Calculated properties

Task: estimate the PET-MAD-S 1.6 (machine-learned potential) result for Li2MgZrSe3S [Pm, #6].
Answer: formation energy -1.56 eV atom⁻¹

Task: estimate the r2SCAN+rVV10 result for Pb4Sn4Se3Te5 [Cm] (remark: doubtful: it includes the strain energy of another functional's geometry).
Answer: formation energy -0.44 eV atom⁻¹